DFT results

r²SCAN predicts that Ba6ScPbO2 [Fm-3m] has a bulk modulus B of 32 GPa.

PET-OMat-S (machine-learned potential) predicts that Sc4ZrRh5 [P4/mmm] has a bulk modulus B of 137 GPa.

EAM (force field) gives Fe5Pd [P2/m] a bulk modulus B of 176 GPa.

PBEsol predicts that MnFe5Ni4 [P4mm] has a bulk modulus B of 205 GPa.

PBEsol predicts that CaMgAu4In2 [R-3m] has a bulk modulus B of 81 GPa.

PBEsol predicts that KSeO4 [P-1] has a bulk modulus B of 17 GPa.

PBEsol predicts that LiScPdSn [F-43m] has a bulk modulus B of 102 GPa.

PBEsol gives SrCa2PSb [P4mm] a bulk modulus B of 30 GPa.

MACE-MPA-0 (machine-learned potential) gives Y2ScNiZn2 [P2/m] a bulk modulus B of 69 GPa.

EAM (force field) predicts that CoPtNi2 [P4/mmm] has a bulk modulus B of 204 GPa.

PBEsol gives SrRuIrGa2 [I-4m2] a bulk modulus B of 96 GPa.

PET-OMat-S (machine-learned potential) predicts that Ni2Cu2Al2In [Amm2] has a bulk modulus B of 129 GPa.

SevenNet-l3i5 (machine-learned potential) gives MgHgZn2Se4 [Cm] a bulk modulus B of 48 GPa.

HSE06 gives Ba2Mg3AlGe4 [P-4m2] a bulk modulus B of 49 GPa.

PBEsol predicts that Fe2NiGa [P4/mmm] has a bulk modulus B of 190 GPa.

MACE-MPA-0 (machine-learned potential) gives BaBi2O6 [P-31m] a bulk modulus B of 61 GPa.

PET-OMAD-S (machine-learned potential) gives MgCd3Ta4Cu16 [P-43m] a bulk modulus B of 146 GPa.

MACE-MPA-0 (machine-learned potential) predicts that Sr7CaMg2Zn6 [Fmm2] has a bulk modulus B of 25 GPa.

PBEsol predicts that Mg2Hg3Zn2Te7 [Cm] has a bulk modulus B of 42 GPa.

MACE-MPA-0 (machine-learned potential) gives TaIrGe [P-43m] a bulk modulus B of 168 GPa.

PBEsol gives ScGa2F9 [P-3m1] (remark: doubtful: two programs disagree under PBEsol) a bulk modulus B of 111 GPa.

MACE-MPA-0 (machine-learned potential) gives TaPtGe [P21/m] a bulk modulus B of 154 GPa.

PBEsol gives Ba2AgO3 [Immm] a bulk modulus B of 88 GPa.

PBEsol gives BaAl2Po4 [I422] a bulk modulus B of 25 GPa.